DFT results

Compound & Symmetry & Case & Method & Remark & Result \\
\hline
bare (0001) surface of α-Al2O3 & - & C atom (in C9H24HfN3; bonded to 2 H, N and C; C-N 1.46 Å, C-C 1.52 Å) of the adsorbed product of the step Hf(NEtMe)4 → Hf(NEtMe)3* + NEtMe*, coverage = 0.73/nm2 & PBEsol ΔSCF on r²SCAN+rVV10 geometries & not checked against measurements; the product may have lower forms & core-level C 1s binding-energy shift (relative to C bonded to 2 H, N and C in gaseous Hf(NEtMe)4) -0.82 eV \\
polar orthorhombic (Pca21) ZrO2 with Mg on 3.12% of the cation sites and W on 3.12% of the cation sites & - & zero external stress, random alloy modelled by one Zr30MgWO64 SQS & r²SCAN+rVV10 & not checked against measurements & lattice constant a 5.265 Å; lattice constant b 5.051 Å; lattice constant c 5.076 Å \\
unsupported 3-cation-layer ZrO2 (-111) slab cleaved from the monoclinic P21/c phase & - & 44 Å² surface cell, 4 H2O added to each of the top and bottom faces & PBEsol on r²SCAN+rVV10 geometries & not checked against measurements & energy relative to the bulk monoclinic (P21/c) phase and free H2O at 0 K -224.9 meV per cation \\
P42/nmc-phase HfO2 whose cation sites are 6.25% Sc and whose anion sites are 3.12% F & - & zero external stress, random alloy modelled by one Hf30Sc2O62F2 SQS & PBEsol & not checked against measurements & mean optical permittivity 5.08 \\
Ru2Si & Pnma, no. 62 & O_i & r²SCAN + defect scattering theory & not checked against measurements & residual resistivity in the dilute limit (averaged over directions) 35.1 μΩ cm per at.%; residual resistivity in the dilute limit (along a) 48.9 μΩ cm per at.%; residual resistivity in the dilute limit (along b) 18.6 μΩ cm per at.%; residual resistivity in the dilute limit (along c) 37.6 μΩ cm per at.% \\
vapor-phase conversion of NbF5 and BCl3 into NbClF4 and BCl2F by exchange of ligands & - & - & transition-state theory with Eckart tunneling on PBE0-D3(BJ)//ωB97X-D3(BJ) & not checked against measurements; overstated, as the saddle lies below the reactants & log10 of the rate constant in cm³ molecule⁻¹ s⁻¹ (100 °C, high-pressure limit) -15.3; log10 of the rate constant in cm³ molecule⁻¹ s⁻¹ (200 °C, high-pressure limit) -15.1; log10 of the rate constant in cm³ molecule⁻¹ s⁻¹ (300 °C, high-pressure limit) -14.9; log10 of the rate constant in cm³ molecule⁻¹ s⁻¹ (400 °C, high-pressure limit) -14.8 \\
gaseous ZnFBr & - & name: bromofluorozinc & binary-encounter-Bethe (BEB) theory on Hartree-Fock orbitals with an ωB97M-V threshold & not checked against measurements & total electron-impact ionization cross section at 100 eV 7.20 Å²; total electron-impact ionization cross section at 200 eV 6.07 Å²; total electron-impact ionization cross section at 500 eV 3.90 Å²; total electron-impact ionization cross section at 1000 eV 2.50 Å² \\
bare Si(001)-2×1 & - & band of the bend of SiH bonded to C and two Cl (2 modes per cell) at the reacting site after the step SiH2Cl2(g) → SiHCl2* + H* (at the two atoms of one dimer (bare Si and bare C)), slab model with a cell area of 2.4 nm² & rev-vdW-DF2 & not checked against measurements; the product may have lower forms & infrared intensity (per cell, field normal to the surface) 47 km/mol \\
the gas-phase dissociative electron attachment e⁻ + AlHMe2 → AlHMe + CH3⁻ & - & - & ωB97M-V//ωB97X-D3(BJ) & not checked against measurements & thermochemical threshold energy at 0 K 3.57 eV \\
atomic oxygen bound to Ru(0001) in the presence of 2.5 preadsorbed acac ligands per nm² & - & 1.59 nm² cell, acac: acetylacetonate & RPBE//rev-vdW-DF2 & the same calculation in rev-vdW-DF2 missed its lab check on clean surfaces; the clean surface's cell may differ in width & change in adsorption energy from the clean surface (positive if weaker) -0.13 eV \\
amorphous indium gallium zinc oxide with an atomic ratio of In:Ga:Zn = 1:3:2 & - & 13 non-hydroxyl O atoms (those within 4 Å of the defect) at interstitial H (charge -1; as a hydroxyl; nearest metals Ga at 2.5 Å, Zn at 2.5 Å, Ga at 2.6 Å, In at 3.0 Å and Zn at 3.4 Å) & r2SCAN & not checked against measurements; a learned potential made the glass; metals trap two of the electrons, and in HSE06 such forms are almost never as stable as charge +1; without the cell's charged background, about 0.2 eV higher per unit of positive charge & mean initial-state O 1s binding-energy shift (relative to the same atoms without the defect) -0.15 eV \\
one Ag atom on free-standing monolayer h-BN with a single B vacancy, at 4% biaxial tension & - & - & RPBE on r²SCAN+rVV10 geometries & not checked against measurements; leaving the opening costs more & barrier to pass through the sheet from where it lands 1.49 eV \\